Simulation summary

formula, space group, system, method, remark, surface energy σ [J/m^2]
Al8Fe4Ce, No. 139, (100) surface, r2SCAN meta-GGA, -, 1.61
alpha-titanium aluminium carbide 312, -, (20-21) surface, r2SCAN meta-GGA, -, 2.26
Ti2MnO4, No. 88, (110) surface, r²SCAN+U+rVV10, -, 1.45
ZrOS, P213, (111) surface, r2SCAN meta-GGA, -, 0.86
Hg3Gd, No. 194, (10-10) surface, r2SCAN meta-GGA, -, 0.61
Co2YSi2, No. 139, "(103) surface, NM calculation", r2SCAN meta-GGA, -, 1.93
IrLa4, No. 141, (001) surface, r2SCAN meta-GGA, -, 0.78
W5Nb3, No. 166, (0001) surface, r2SCAN meta-GGA, -, 3.35
Ca2Pt8P, P-6m2, (10-10) surface, r2SCAN meta-GGA, -, 1.28
Ti4ZnN2, P63/mmc, (10-10) surface, r2SCAN meta-GGA, -, 1.94
CaSiB2O6, No. 148, (11-26) surface, r2SCAN meta-GGA, -, 0.92
Hf4ZrC4, C2/m, (31-2) surface, r2SCAN meta-GGA, -, 1.94
InMg8Sb7F40, No. 1, (111) surface, r2SCAN meta-GGA, -, 0.45
Ag2BaGe2, No. 139, (103) surface, r2SCAN meta-GGA, -, 0.72
Mo3MnB4, Pmm2, (111) surface, r2SCAN meta-GGA, -, 2.67
Cr4Al3Mg4LuS16, No. 10, (110) surface, r2SCAN meta-GGA, may be polar, 0.81
Co2AlO4, Imma, (001) surface, r2SCAN meta-GGA, -, 1.70
Cd3Zr3O, No. 227, (111) surface, r²SCAN+rVV10, -, 1.44
ordered Ga0.2Al0.8Sb, No. 160, (10-11) surface, r²SCAN+rVV10, may be polar, 0.92
Ga2Co3, No. 123, (110) surface, r2SCAN meta-GGA, -, 1.63
VCa16Si7O32, No. 1, (010) surface, r2SCAN meta-GGA, -, 0.96
Ag3Sn2Te4, C2/c, (001) surface, r²SCAN+rVV10, -, 0.44
NbBa2O4, No. 139, (001) surface, r2SCAN meta-GGA, -, 0.49
Ga3Li2SbO8, No. 166, (02-21) surface, r2SCAN meta-GGA, may be polar, 1.52
Al8NiSc2, No. 123, "(113) surface, NM calculation", r2SCAN meta-GGA, -, 1.39
CoCaOSe, No. 186, (21-30) surface, r²SCAN+rVV10, -, 0.93
CaTi11B24, R-3m, (22-43) surface, r2SCAN meta-GGA, -, 2.98
V7OsSc8O32, No. 5, (010) surface, r2SCAN meta-GGA, -, 0.45
Zr6MgN, No. 2, (12-1) surface, r2SCAN meta-GGA, -, 1.54
Hf3YN4, No. 166, (01-18) surface, r2SCAN meta-GGA, -, 1.55
Bi2InS4, R-3m, (0001) surface, r²SCAN+rVV10, -, 0.15
Sc4Co3Ru, P4/mmm, (001) surface, r2SCAN meta-GGA, -, 1.87